Within DFT (r2SCAN), polar orthorhombic (Pca21) HfO2 with Ca on 6.25% of the cation sites and compensating vacancies on 3.12% of the O sites ((001) film at 0% biaxial strain, one quasi-random Hf30Ca2O62 cell, single domain, axis 1 the long one and 3 along the polarization as counted from fluorite) (remark: not checked against measurements) is found to have a C44 of 88 GPa, a C55 of 77 GPa and a C66 of 111 GPa.
Within RPBE, TaLiO3 (R3c, rhombohedral) (LiNbO3-type crystal, [1-100] shear loading on (0001), cell otherwise free to relax) is found to have a shear stress (true) at 1.4% applied shear strain of 0.88 GPa, a shear stress (true) at 3.5% applied shear strain of 2.08 GPa, a shear stress (true) at 7% applied shear strain of 3.61 GPa, a shear stress (true) at 8.8% applied shear strain of 4.07 GPa, a shear stress (true) at 10.5% applied shear strain of 4.19 GPa and a shear stress (true) at 12.2% applied shear strain of 4.04 GPa.
HfO2 (polar orthorhombic Pca2₁) doped with Ba on 3.12% of the cation sublattice and charge-balanced by vacancies on 1.56% of O sites ((111) epitaxial film, +1% biaxial strain, alloy modeled by one Hf31BaO63 SQS) was studied in r2SCAN+rVV10, where its crystallographic density equals 10.254 g cm⁻³ and its ω_eff of the polar phonons equals 295 cm^-1.
Within r2SCAN+rVV10//rev-vdW-DF2, Mo(cyclo[C(CHCH3)CHCHCHCHCH])/Mo(111) (remark: the same calculation in rev-vdW-DF2 missed its lab check) is found to have a formation energy, ΔE_form, using solid Mo, CH4 gas and H2 gas as references of 6.28 eV.
Within hybrid DFT (HSE06), Mo on S's site beside a vacancy of S in the same plane in free-standing monolayer 2H-MoS2 (remark: the spin is unsure; such sites, shapes and spins missed their lab check) is found to have a total spin magnetization for charge state 0 of 2 μ_B.
F_i in anatase TiO2 was studied in hybrid DFT (HSE06) (remark: a lower state may be missing; the carriers may be the host's own; a charge may not be stable; the guest may have taken a host atom's site; this method missed its lab check), where its upper limit of the stable charge-state range equals 3 e.
An Al atom (bonded to 6 O at 1.84 to 2.05 Å; 0.1 Å into the amorphous ZrO2 from the interface) in a stack of a-ZrO2/a-Al2O3 stack was studied in r2SCAN ΔSCF on HSE06 geometries (remark: atoms' shifts narrowly missed their lab check; one small model of the interface; the frozen core made Al's shifts 12% off in test molecules; includes this model's interface dipole), where its Al 2p XPS peak shift towards higher binding energy from the average position inside the amorphous Al2O3 equals -0.35 eV.
Within r2SCAN on r2SCAN+rVV10 geometries, a C atom (in C4H12NSi; bonded to 3 H and C; one of 2 alike) of the adsorbed product of the step O-H* + SiH2(NEt2)2 → O-SiH2(NEt2)* + HNEt2 on a-SiO2 (4.1 OH/nm²) (adsorbed at an areal density of 0.69/nm²) (remark: one small patch, and a learned potential made the glass; the surface is metastable, as it has a lower form; the product may have lower forms) is found to have an atoms-in-molecules (AIM) charge on C in the ground state of -0.02 e, a final-state Bader charge of C, including the core-hole charge of -1.10 e, a change in adsorbate Bader electron population from the ground state to the core-hole state (overestimates electron transfer) of 0.06 and a highest minus lowest initial-state C 1s core-level shift (CLS) among like atoms of 0.14 eV.
The etch step CH3Cl(g) → CH3 (on 1 Si) + Cl (on 1 Si) (CH3Cl breaking its C-Cl bond) on (010)-oriented NiSi with a bare surface (Pnma axes, b shorter than a and c) (lateral cell area of 1.13 nm²) was studied in transition-state theory on RPBE//r2SCAN+rVV10 (remark: not checked against measurements; a structure isn't fully relaxed; the surface is metastable, as it has a lower form), where its log10 of the rate per empty site in s⁻¹ for gas-phase reactant at 1 Torr crossing the barrier at 25 °C equals -14.3, its log10 of the rate per empty site in s⁻¹ for gas-phase reactant at 1 Torr crossing the barrier at 250 °C equals -7.2 and its log10 of the rate per empty site in s⁻¹ for gas-phase reactant at 1 Torr crossing the barrier at 600 °C equals -3.2.
the WO2 adsorbate on W(110) was studied in detailed balance with unit sticking on RPBE//rev-vdW-DF2 (remark: the same calculation in rev-vdW-DF2 missed its lab check on binding energies), where its log10 of the thermal desorption rate constant k_des in s⁻¹ at 200 °C equals -38.1, its log10 of the thermal desorption rate constant k_des in s⁻¹ at 300 °C equals -28.4 and its log10 of the thermal desorption rate constant k_des in s⁻¹ at 400 °C equals -21.6.
the gas-phase dissociative electron attachment e⁻ + SnCl3(SMe) → SnCl2(SMe) + Cl⁻ was studied in B2GP-PLYP-D3(BJ)//ωB97X-D3(BJ) (remark: not checked against measurements), where its minimum energy thermochemically required for the reaction at 0 K equals 0.00 eV.
Within DD-PBE0 on HSE06 geometries, B on Ge's site in α-quartz GeO2 (P3121) (charge 0, spin 1/2, about C1 symmetry, nucleus: Ge with 4 O at 1.74 Å, 4.43 Å from the atom with the most spin) is found to have a ⁷³Ge NQCC (eQV_zz/h) of 9.31 MHz and a Voronoi spin population of the atom of 0.000 electrons.
B2 PdAl (Pm-3m) was studied in DFT (PBEsol) (remark: not checked against measurements), where its Sharvin conductance per unit area through the (001) plane equals 0.916 ×10¹⁵ S/m², its Sharvin conductance per unit area through the (110) plane equals 0.933 ×10¹⁵ S/m², its Sharvin conductance per unit area through the (111) plane equals 0.967 ×10¹⁵ S/m² and its orientation-averaged ballistic conductance per unit area equals 0.935 ×10¹⁵ S/m².
monoclinic (P21/c) Hf0.5Zr0.5O2 (clamped to the polar phase's (111) plane at +2% biaxial strain, in its own lowest orientation, one quasi-random Hf16Zr16O64 cell) was studied in HSE06 on r2SCAN+rVV10 geometries (remark: not checked against measurements), where its energy of the highest filled state with respect to the polar Pca2_1 film's, with the anions as the alignment reference equals -0.19 eV and its CBO with respect to the polar Pca21 film, aligned at the anions equals -0.18 eV.
The V_La–Ti_La complex in hexagonal La2O3 (P-3m1, trigonal) (ground-state configuration along the migration path) was studied in DFT (PBEsol) (remark: not checked against measurements), where its relaxation volume ΔV_rel of the -2 charge state, Fermi energy at the valence band edge equals -0.8 Å^3 and its relaxation volume for q = -2, E_F at the CBM equals -1.5 Å^3.
Within DFT-LDA, ZrO2 (polar orthorhombic Pca2₁) doped with Ga on 6.25% of the cation sublattice and charge-balanced by vacancies on 1.56% of O sites ((001) film, -3% biaxial strain, Zr30Ga2O63 SQS cell, single domain, axis 1 = long axis, axis 3 ∥ P (fluorite reference)) (remark: not checked against measurements; functionals disagree widely) is found to have an e33 of -0.31 C/m2.